Simulation summary

| formula | symmetry | case | lab value | functional | result |
|---|---|---|---|---|---|
| TaW2MoN4 | P-3m1 | under biaxial strain of -1.6% in the (0001) plane | - | PBEsol | DOS within ~0.2 eV of E_F 0.404 states/eV per atom; energy difference ΔE with respect to the unstrained lattice 12.68 meV atom⁻¹; average in-plane stress (σ_xx + σ_yy)/2 (tensile > 0) -12.75 GPa |
| HfCo2NiSi4 | Pm | - | - | PBEsol | DOS within ~0.2 eV of E_F 0.540 states/eV per atom |
| PdZnAl6 | Pmmm | uniaxial [100] strain of -2% | - | PBEsol | DOS within ~0.2 eV of E_F 0.330 states/eV per atom; energy difference ΔE with respect to the unstrained lattice 1.275 meV atom⁻¹; uniaxial stress (tension positive) -1.508 GPa |
| B2 ScRu | Pm-3m | -2.4% uniaxial strain along [001] | - | r2SCAN | DOS within ~0.2 eV of E_F 0.834 states/eV per atom; average electron speed at the Fermi level 5.567 10⁵ m/s |
| Sc2V2GeSi | P4mm | - | - | r2SCAN | DOS within ~0.2 eV of E_F 0.549 states/eV per atom; spin polarization ratio near the Fermi energy 26.79 %; maximum atom-resolved spin moment 0.226 μB |
| L12 Fe3Pt | - | under biaxial strain of -1% in the (001) plane | unstrained Fe3Pt (Cu3Au type, Pm-3m): ordered moment = 2.7 μB (for Fe, 4.2 K, atomically ordered) | PBEsol | DOS within ~0.2 eV of E_F 1.084 states/eV per atom; average electron speed at the Fermi level 2.905 10⁵ m/s; spin polarization ratio near the Fermi energy -59.39 %; maximum atom-resolved spin moment 2.668 μB |
| VNb2CN2 | P3m1 | - | - | LDA | DOS within ~0.2 eV of E_F 0.484 states/eV per atom |
| ZrTi2PdSi4 | Pm | - | - | PBEsol | DOS within ~0.2 eV of E_F 0.616 states/eV per atom |